Computed values

At the rVV10 level, I3Sc in R-3 ((0001) biaxial strain, ε_∥ = +3%, ε_⊥ = 0) shows a calculated lowest direct band-gap energy E_dir of 2.032 eV.
According to evGW@r2SCAN, AgInSTe in I212121 has a calculated lowest direct band-gap energy E_dir of 1.060 eV.
At the SCAN level, AlPtTa in F-43m (ε_[110] = -1.2%, uniaxial) shows a calculated lowest direct band-gap energy E_dir of 0.584 eV.
According to hybrid DFT (HSE06), Al3Bi2Ga3P4 in Pmm2 has a calculated lowest direct band-gap energy E_dir of 0.870 eV.
At the GW (G0W0 from r2SCAN) level, BaCaAg2AsP in C2/m shows a calculated lowest direct band-gap energy E_dir of 0.388 eV.
At the AM05 level, scheelite O4SrW in I41/a (uniaxial ε_[110] = +1.6%, ε_⊥ = 0) shows a calculated lowest direct band-gap energy E_dir of 4.403 eV.
According to MVS, CdMgS3Zn in P3m1 ((0001) biaxial strain, ε_∥ = -3.6%, ε_⊥ = 0) has a calculated lowest direct band-gap energy E_dir of 2.932 eV.
At the revTPSS level, InN4Sc2Y in Cmmm ((001) biaxial strain, ε = +0.5%) shows a calculated lowest direct band-gap energy E_dir of 0.814 eV.
At the HISS level, Rb2TeO3 in P321 (+1.5% biaxial strain in the (0001) plane) shows a calculated lowest direct band-gap energy E_dir of 5.519 eV, a ΔE vs. the undeformed cell of 1.802 meV/atom and a mean biaxial stress (tension positive) of 0.819 GPa.
According to hybrid DFT (HSE06), FO4STl3 in P-43m has a calculated lowest direct band-gap energy E_dir of 4.343 eV.
When Na2S4SnZn (tetragonal, I-4) is measured, the band gap is 3.1 eV. At the DFT (r2SCAN) level, Na2S4SnZn in I-42m shows a calculated lowest direct band-gap energy E_dir of 1.944 eV.
According to r2SCAN+D3(BJ), AlGa5P4Sb2 in Pmm2 ((001) biaxial strain, ε = -0.75%) has a calculated lowest direct band-gap energy E_dir of 0.738 eV.
According to hybrid DFT (HSE06), C3Ge2Si in P3m1 has a calculated lowest direct band-gap energy E_dir of 4.213 eV.
According to DD-PBE0+SOC, Ga4GeO4 in I-4 has a calculated lowest direct band-gap energy E_dir of 2.268 eV.
At the vdW-DF3-opt2 level, GaO2SY in P4mm (lattice parameters set to YAlO2S values) shows a calculated lowest direct band-gap energy E_dir of 2.211 eV.
At the DFT (r2SCAN) level, Ba2Br2MgS2 in I4/mmm ((100) biaxial strain, ε = +2%) shows a calculated lowest direct band-gap energy E_dir of 3.189 eV.
According to GW (G0W0 from HSE06), Ga3Al2AsSb4 in Imm2 (+0.75% uniaxial strain along [010]) has a calculated lowest direct band-gap energy E_dir of 1.169 eV.
According to hybrid DFT (HSE06), CdTe4Zn3 in P-43m (lattice parameters set to PbZn3Te4 values) has a calculated lowest direct band-gap energy E_dir of 1.509 eV.
According to r2SCAN+D3(BJ), BaMg2O3 in Immm has a calculated lowest direct band-gap energy E_dir of 4.068 eV.
At the evGW@r2SCAN level, Rb2Na2HgAs2 in R-3m (on the lattice of K2Na2HgAs2) shows a calculated lowest direct band-gap energy E_dir of 2.073 eV.
According to hybrid DFT (HSE06), Ag2GeHgTe4 in I-4 has a calculated lowest direct band-gap energy E_dir of 0.578 eV.
According to HSE12, In3O6Sc in P-6m2 has a calculated lowest direct band-gap energy E_dir of 3.555 eV.
At the BEEF-vdW level, CdHg3S5Zn in R3m (pressurized to 1 GPa) (remark: doubtful: the gap is so narrow that the bands may be crossed or inverted) shows a calculated lowest direct band-gap energy E_dir of 0.075 eV.
At the HSE12s level, GeS2 in Fdd2 (ε_[010] = +1.6%, uniaxial) shows a calculated lowest direct band-gap energy E_dir of 3.758 eV, a ΔE vs. the undeformed cell of 1.266 meV/atom and an axial stress under uniaxial loading (tensile positive) of 0.881 GPa.